Computed values

HISS+SOC gives BaRh2GaAs (I4mm, tetragonal) an atomic volume of 21.0 A^3/atom.

DFT (r2SCAN) predicts that CdZn2S3 (P3m1) (at 1.5 GPa) has a calculated band-gap energy of 2.03 eV.